Calculated properties

Within PBEsol, Sr2AlVO6 (Fm-3m) is found to have a lowest optical phonon at the zone centre (negative if imaginary) of 110.0 cm⁻¹, a mean electronic relative permittivity of 6.312, a long-wavelength refractive index (mean over directions) of 2.512 and a birefringence (extraordinary less ordinary index) of 0.000.
Within PBEsol, Al<sub>3</sub>Rh<sub>5</sub> (#65) is found to have a lowest optical phonon at the zone centre (negative if imaginary) of -40.47 cm⁻¹.
Within N12, NaBiS2 (I41/amd) is found to have a lowest optical phonon at the zone centre (negative if imaginary) of 52.95 cm⁻¹.
Co<sub>3</sub>KCs<sub>2</sub>Se<sub>6</sub> (#12) ((100)-plane biaxial strain: -2.4%) was studied in MACE-MPA-0 (machine-learned potential), where its lowest optical phonon at the zone centre (negative if imaginary) equals 53.79 cm⁻¹.
Within MACE-MPA-0+D3(BJ) (machine-learned potential), Sb4Se3 (R-3m) (-1% uniaxial strain along [1-100]) is found to have a lowest optical phonon at the zone centre (negative if imaginary) of 41.84 cm⁻¹.
Within MACE-MPA-0 (machine-learned potential), Sc3NiAl3Si2 (P-62m) is found to have a lowest optical phonon at the zone centre (negative if imaginary) of 138.8 cm⁻¹.
Within r2SCAN, PbZrCaSrO6 (R3) (-1.6% uniaxial deformation along [1-100]) is found to have a lowest optical phonon at the zone centre (negative if imaginary) of 106.2 cm⁻¹, a mean electronic relative permittivity of 4.523 and a long-wavelength refractive index (mean over directions) of 2.127.
B<sub>4</sub>P<sub>2</sub>AsSb (#156) was studied in GFN1-xTB (tight binding), where its lowest optical phonon at the zone centre (negative if imaginary) equals 83.68 cm⁻¹.
Within HSE06, LiBaSi (#194) is found to have a lowest optical phonon at the zone centre (negative if imaginary) of 57.93 cm⁻¹.
ordered Ga<sub>0.25</sub>Al<sub>0.75</sub>As<sub>0.25</sub>Sb<sub>0.75</sub> (#38) (at 1 gigapascals) was studied in r2SCAN, where its lowest optical phonon at the zone centre (negative if imaginary) equals 50.86 cm⁻¹.
Within r2SCAN, CdAg<sub>2</sub>Se<sub>4</sub> (#88) is found to have a lowest optical phonon at the zone centre (negative if imaginary) of 26.90 cm⁻¹.
Y<sub>2</sub>CBr<sub>2</sub> (#166) (shear strain of +2.4% between the [11-20] and [0001] directions) was studied in HSE06+D3, where its lowest optical phonon at the zone centre (negative if imaginary) equals 77.48 cm⁻¹.
Within r2SCAN, CuAg<sub>2</sub>Mg (#139) ((110)-plane biaxial strain: -1.2%) is found to have a lowest optical phonon at the zone centre (negative if imaginary) of 92.57 cm⁻¹.
ZnMg<sub>5</sub>O<sub>6</sub> (#155) ((0001)-plane biaxial strain: -1%) was studied in PBEsol, where its lowest optical phonon at the zone centre (negative if imaginary) equals 162.2 cm⁻¹, its mean lattice thermal conductivity at 300 K equals 24.09 W/(m K), its lattice thermal conductivity across the c axis at 300 K equals 17.95 W/(m K), its lattice thermal conductivity along the c axis at 300 K equals 36.37 W/(m K) and its mean lattice thermal conductivity at 300 K with a single isotope of each element equals 24.88 W/(m K).
Within HSE06, YRbS<sub>2</sub> (#194) is found to have a lowest optical phonon at the zone centre (negative if imaginary) of 45.18 cm⁻¹.
Within r2SCAN+D3(BJ), InNaH<sub>4</sub> (#63) is found to have a lowest optical phonon at the zone centre (negative if imaginary) of 25.43 cm⁻¹, a mean electronic relative permittivity of 3.063 and a long-wavelength refractive index (mean over directions) of 1.750.
Within LDA, PbSnIn<sub>2</sub> (#119) (+2% strain along the [010] axis, no transverse cell relaxation) is found to have a lowest optical phonon at the zone centre (negative if imaginary) of 52.49 cm⁻¹.
Within PBEsol, WHfC (#157) is found to have a lowest optical phonon at the zone centre (negative if imaginary) of 103.5 cm⁻¹, a resistivity from phonons at 300 K (in the basal plane) of 63.78 μΩ cm, a resistivity from phonons at 300 K (along c) of 79.08 μΩ cm, an electron-phonon coupling constant λ of 0.358 and an electrons' mean free path at 300 K of 4.211 nm.
Within N12, CdCaCs<sub>2</sub>Sb<sub>2</sub> (#115) is found to have a lowest optical phonon at the zone centre (negative if imaginary) of 47.30 cm⁻¹.
Within r2SCAN, ordered FrRb<sub>0.5</sub>K<sub>1.5</sub>H<sub>3</sub> (#8) is found to have a lowest optical phonon at the zone centre (negative if imaginary) of 30.37 cm⁻¹, a mean electronic relative permittivity of 2.859 and a long-wavelength refractive index (mean over directions) of 1.691.
CdPb<sub>3</sub>S<sub>2</sub>Se<sub>2</sub> (#160) (-4.5% axial strain in the [11-20] direction) was studied in r2SCAN, where its lowest optical phonon at the zone centre (negative if imaginary) equals 31.67 cm⁻¹.
Within N12, MgBi2O6 (P42/mnm) is found to have a lowest optical phonon at the zone centre (negative if imaginary) of 55.57 cm⁻¹.
Na<sub>2</sub>Se<sub>5</sub> (#12) was studied in PBEsol, where its lowest optical phonon at the zone centre (negative if imaginary) equals 35.46 cm⁻¹.
NaAuF4 (I4/mcm) was studied in SevenNet-l3i5 (machine-learned potential), where its lowest optical phonon at the zone centre (negative if imaginary) equals 43.34 cm⁻¹.
Within PBEsol, PbMoY (#129) (using the YMoGe cell parameters) is found to have a lowest optical phonon at the zone centre (negative if imaginary) of 63.86 cm⁻¹.
Within PBEsol, In<sub>2</sub>Na<sub>2</sub>OSe<sub>3</sub> (#5) (using the Na<sub>2</sub>Ga<sub>2</sub>OSe<sub>3</sub> cell parameters) is found to have a lowest optical phonon at the zone centre (negative if imaginary) of 54.23 cm⁻¹.
Within PET-MAD-S 1.6 (machine-learned potential), ordered In<sub>0.75</sub>Ga<sub>0.25</sub>P<sub>0.75</sub>As<sub>0.25</sub> (#6) is found to have a lowest optical phonon at the zone centre (negative if imaginary) of 58.46 cm⁻¹.
NaO<sub>2</sub>Cl (#63) was studied in r2SCAN+D4, where its lowest optical phonon at the zone centre (negative if imaginary) equals -80.81 cm⁻¹, its mean electronic relative permittivity equals 2.624 and its long-wavelength refractive index (mean over directions) equals 1.620.
Al<sub>3</sub>NiCoRu (#99) ((110)-plane biaxial strain: -2%) was studied in MACE-MPA-0 (machine-learned potential), where its lowest optical phonon at the zone centre (negative if imaginary) equals 123.5 cm⁻¹.
AlGa<sub>2</sub>AsSb<sub>2</sub> (#156) (using the Ga<sub>2</sub>AlPSb<sub>2</sub> cell parameters) was studied in HSE06, where its lowest optical phonon at the zone centre (negative if imaginary) equals 45.74 cm⁻¹.
monochlorosilane (SiH<sub>3</sub>Cl) (#36) (at 4 gigapascals) was studied in rVV10, where its lowest optical phonon at the zone centre (negative if imaginary) equals 72.95 cm⁻¹.
WNb<sub>5</sub>C<sub>3</sub>N<sub>3</sub> (#156) was studied in PBEsol, where its lowest optical phonon at the zone centre (negative if imaginary) equals 74.05 cm⁻¹, its resistivity from phonons at 300 K (in the basal plane) equals 18.77 μΩ cm, its resistivity from phonons at 300 K (along c) equals 46.36 μΩ cm, its electron-phonon coupling constant λ equals 0.299 and its electrons' mean free path at 300 K equals 7.644 nm.